Computed values

r2SCAN run on CaAuBi [Cmc2_1], neutral V(Ca) center, 24-atom supercell (remark: doubtful: the average over energy may be far from the value at the Fermi level itself, and can even change the other way) finished: N(E) within ~0.4 eV of EF = 0.235 states/eV per atom
HSE06 run on Au9CuIn2 [P4/mmm] finished: N(E) within ~0.4 eV of EF = 0.264 states/eV per atom
r2SCAN+SOC run on Cr2Ta2C3 [P-1], Zr(Ta) center, 1-in-10 replacement finished: N(E) within ~0.4 eV of EF = 0.471 states/eV per atom
HSEsol run on HfWCr4 [F-43m], Ti(Cr) center, 1-in-16 replacement finished: N(E) within ~0.4 eV of EF = 0.501 states/eV per atom
r2SCAN+SOC run on B2 CoAl, Pb(Al) center, 1-in-16 replacement finished: N(E) within ~0.4 eV of EF = 0.555 states/eV per atom
SOGGA run on Pd18TlIn26 [R3m] finished: N(E) within ~0.4 eV of EF = 0.278 states/eV per atom
PBEsol run on CaIrGa4 [Pmma] finished: N(E) within ~0.4 eV of EF = 0.252 states/eV per atom
PBEsol run on TiCoSi [P-62m] finished: N(E) within ~0.4 eV of EF = 0.708 states/eV per atom
r2SCAN run on ZrTi7C4 [Pm], neutral C vacancy (site 3 of 3), 36-atom cell finished: N(E) within ~0.4 eV of EF = 0.697 states/eV per atom
PBEsol run on WAs2 [C2/m], neutral W-on-As antisite (8-fold site), 36-atom cell finished: N(E) within ~0.4 eV of EF = 0.464 states/eV per atom
HSE06 run on Ir5Rh4Co [P4/mmm], Ag substituting for Ir (site 2 of 3), 20% Ag (remark: doubtful: the cell isn't fully relaxed) finished: N(E) within ~0.4 eV of EF = 0.681 states/eV per atom, spin polarisation near the Fermi level = -3.28 %, total magnetization of the cell = 1.725 Bohr magnetons, largest local magnetic moment (spin contribution) = 2.377 Bohr magnetons
r2SCAN run on BaPd8P2 [C2/m] finished: N(E) within ~0.4 eV of EF = 0.401 states/eV per atom